Simulation summary

Task: estimate the r2SCAN result for orthorhombic yttrium nickel germanide (YNiGe) in Pnma.
Answer: percentage of the positive CTE contribution offset by negative-Grüneisen modes at 300 K (r2SCAN) 0.00 %, mean linear thermal expansion coefficient at 300 K within the full quasi-harmonic approximation (r2SCAN) 13.4 ppm/K and CTE-mismatch stress per kelvin on a Si substrate (r2SCAN CTE) 2.15 MPa/K

Q: What does r2SCAN give for MAX-phase Mo₂GaC?
A: The percentage of the positive CTE contribution offset by negative-Grüneisen modes at 300 K (r2SCAN) is 0.00 % and the mean linear thermal expansion coefficient at 300 K within the full quasi-harmonic approximation (r2SCAN) is 7.9 ppm/K.

Task: estimate the r2SCAN result for monoclinic scandium titanium selenide (ScTi₄Se₈) in C2.
Answer: percentage of the positive CTE contribution offset by negative-Grüneisen modes at 300 K (r2SCAN) 13 % and mean linear thermal expansion coefficient at 300 K within the full quasi-harmonic approximation (r2SCAN) 9.0 ppm/K

Task: estimate the r2SCAN result for orthorhombic Ba₂SiO₄.
Answer: percentage of the positive CTE contribution offset by negative-Grüneisen modes at 300 K (r2SCAN) 0.00 %, mean linear thermal expansion coefficient at 300 K within the full quasi-harmonic approximation (r2SCAN) 16.1 ppm/K and absolute deviation from 5 × 10⁻⁶/K of the average CLTE between 300 and 1000 K, calculated with r²SCAN 10.46 ppm/K

Q: What does r2SCAN give for cubic ordered Ge₀.₁₂₅Si₀.₈₇₅ in P4̄3m?
A: The percentage of the positive CTE contribution offset by negative-Grüneisen modes at 300 K (r2SCAN) is 18 %, the mean linear thermal expansion coefficient at 300 K within the full quasi-harmonic approximation (r2SCAN) is 3.4 ppm/K and the thermal pressure coefficient αK_T in the Dulong–Petit limit from r2SCAN is 1.15 MPa/K.

Task: estimate the r2SCAN result for tetragonal lutetium osmium silicide (LuOs₂Si₂) in I4/mmm.
Answer: percentage of the positive CTE contribution offset by negative-Grüneisen modes at 300 K (r2SCAN) 0.00 %, mean linear thermal expansion coefficient at 300 K within the full quasi-harmonic approximation (r2SCAN) 6.7 ppm/K and mean (∂P/∂T)_V (300–1000 K, r2SCAN) 3.92 MPa/K

Task: estimate the r2SCAN result for orthorhombic Cu₂ZnSnSe₂S₂ in Fmm2.
Answer: percentage of the positive CTE contribution offset by negative-Grüneisen modes at 300 K (r2SCAN) 10 %, mean linear thermal expansion coefficient at 300 K within the full quasi-harmonic approximation (r2SCAN) 10.3 ppm/K and adiabatic temperature rise per unit pressure at 300 K from r2SCAN 4.83 K/GPa

Q: What does r2SCAN give for monticellite (CaMgSiO₄) in Pnma?
A: The percentage of the positive CTE contribution offset by negative-Grüneisen modes at 300 K (r2SCAN) is 0.00 %, the mean linear thermal expansion coefficient at 300 K within the full quasi-harmonic approximation (r2SCAN) is 9.5 ppm/K and the absolute deviation from 5 × 10⁻⁶/K of the average CLTE between 300 and 1000 K, calculated with r²SCAN is 5.87 ppm/K.
In experiments on it, the linear thermal expansion coefficient is 10.8 10⁻⁶/K (monticellite).

Q: What does r2SCAN give for orthorhombic ordered Sn₀.₇₅Si₀.₂₅O₂ in Immm?
A: The percentage of the positive CTE contribution offset by negative-Grüneisen modes at 300 K (r2SCAN) is 4 %, the mean linear thermal expansion coefficient at 300 K within the full quasi-harmonic approximation (r2SCAN) is 5.7 ppm/K, the maximum directional CTE α_max (r2SCAN, 300 K) is 8.7 ppm/K, the min. directional CLTE (r2SCAN, 300 K) is 1.8 ppm/K and the r2SCAN linear CTE along the least expanding axis at 300 K is 1.8 ppm/K.

Q: What does r2SCAN give for rhombohedral scandium nitride (Sc₅N₄) in R3̄m?
A: The percentage of the positive CTE contribution offset by negative-Grüneisen modes at 300 K (r2SCAN) is 0.00 %, the mean linear thermal expansion coefficient at 300 K within the full quasi-harmonic approximation (r2SCAN) is 7.1 ppm/K and the mean linear CTE mismatch with 21 × 10⁻⁶/K at 300 K (r2SCAN) is 14.0 ppm/K.

Task: estimate the r2SCAN result for tetragonal copper germanide (Cu₈Ge) in I4/mmm.
Answer: percentage of the positive CTE contribution offset by negative-Grüneisen modes at 300 K (r2SCAN) 0.00 %, mean linear thermal expansion coefficient at 300 K within the full quasi-harmonic approximation (r2SCAN) 18.4 ppm/K and absolute deviation from 8 × 10⁻⁶/K of the average CLTE between 300 and 1000 K, calculated with r²SCAN 9.17 ppm/K

Q: What does r2SCAN give for tetragonal tantalum molybdenum carbide (Ta₄MoC₄) in I4/m?
A: The percentage of the positive CTE contribution offset by negative-Grüneisen modes at 300 K (r2SCAN) is 0.00 % and the mean linear thermal expansion coefficient at 300 K within the full quasi-harmonic approximation (r2SCAN) is 5.1 ppm/K.

Task: estimate the r2SCAN result for orthorhombic intermetallic YNi₂Ga₅ in Immm.
Answer: percentage of the positive CTE contribution offset by negative-Grüneisen modes at 300 K (r2SCAN) 0.00 % and mean linear thermal expansion coefficient at 300 K within the full quasi-harmonic approximation (r2SCAN) 15.8 ppm/K

Q: What does r2SCAN give for orthorhombic intermetallic CrZn₅ in Cmmm?
A: The percentage of the positive CTE contribution offset by negative-Grüneisen modes at 300 K (r2SCAN) is 0.00 %, the mean linear thermal expansion coefficient at 300 K within the full quasi-harmonic approximation (r2SCAN) is 24.5 ppm/K and the mean linear CTE mismatch with 21 × 10⁻⁶/K at 300 K (r2SCAN) is 0.4 ppm/K.